First-principles data

formula	space group	case	functional	remark	formation energy [eV/atom]	experimental value
AuCu$_4$	Immm	-	PBEsol	-	-0.01	-
ordered Ta$_{0.5}$Nb$_{1.5}$IrAl$_3$	P3m1	-	BEEF-vdW	-	-0.62	-
FeCo5	P-62m	-	LDA	doubtful: it includes the strain energy of another functional's geometry	0.04	-
Pb$_4$ZnSnHg$_2$Te$_8$	C2/m	-	HSE06	doubtful: it includes the strain energy of another functional's geometry	-0.28	-
YHBrI	P6$_3$mc	2D form, 1 monolayer	rVV10	-	-1.55	-
dinickel boride	Pnma	-	r2SCAN+rVV10	-	-0.27	Ni2B (tetragonal, I4/mcm): formation enthalpy = -63.8 kJ/mol, or -0.22 eV/atom (298 K)
Ti5Pt5Ge2Si3	Imm2	-	r²SCAN	-	-1.03	-
Cs2U2HfTiTe10	P2/m	-	PET-OMat-S (machine-learned potential)	-	-0.83	-
CaNi$_2$In$_2$	C2/m	-	r2SCAN+rVV10	-	-0.28	-
Ba$_8$CuGa$_2$	C2/m	-	optB88-vdW	doubtful: it includes the strain energy of another functional's geometry	-0.20	-
MgLa$_2$P$_2$	P4/mbm	-	OFR2	doubtful: it includes the strain energy of another functional's geometry	-1.28	-
Fe3Co5	P3m1	-	r²SCAN	doubtful	0.07	-
MgCd$_4$ZnTe$_6$	P3m1	-	r2SCAN+rVV10	doubtful: it includes the strain energy of another functional's geometry	-0.58	-
Hf$_4$InN	P2/m	-	vdW-DF-cx	doubtful: it includes the strain energy of another functional's geometry	-0.75	-
Sc$_5$PtNi$_4$	P4/mmm	-	r2SCAN+rVV10	-	-0.64	-
LaRhPdSi$_2$	I-4m2	-	r2SCAN-L	doubtful: it includes the strain energy of another functional's geometry	-0.91	-